formula & space group & case & theory & remark & ΔE_sub [eV] \\
\hline
Sc2Rh5B2Ge & P4/mbm & point defect Zr_Sc, 1 in 8 & r2SCAN & - & 0.4 \\
Hf5Si3 & P-31m & point defect La_Hf (15-fold site), 1 in 30 & r²SCAN+SOC & doubtful: it includes the strain energy of another functional's geometry & 1.6 \\
Sc4AgAl3 & Pmmm & point defect Zr_Sc (next to 8 Al), 1 in 16 & PET-MAD-S 1.6 (machine-learned potential) & - & 0.3 \\
AlB4P3As2 & R3m & point defect Sb_P (site 1 of 3), 1 in 12 & SG4 & - & 1.7 \\